According to r²SCAN with half a core hole, an O atom (neighbours Ga at 1.95 Å (which has 4 O), Zn at 2.11 Å (4 O), Zn at 2.17 Å (5 O), In at 2.20 Å (5 O); 2.24 Å from the defect) at an O vacancy (charge +2; the missing O was bonded to 1 In, 1 Ga and 2 Zn; nearest metals Zn at 1.9 Å, Ga at 2.4 Å, Zn at 2.5 Å, In at 2.6 Å and Ga at 3.4 Å) in amorphous InGaZnO₄ (spectrum broadened by 1 eV, photon energies calibrated using the experimental ZnO peak) (remark: such values missed their lab check; a learned potential made the glass; includes a lasting rearrangement of the glass) has an O K-edge absorption onset at a cross section of 0.25 Mb of 532.16 eV, an O K-edge absorption centroid position in the 528–548 eV window of 538.30 eV, an E_peak (O K-edge XAS, peak 1 of 2) of 535.2 eV and an O K-edge photoabsorption peak location (no. 2 of 2) of 544.7 eV.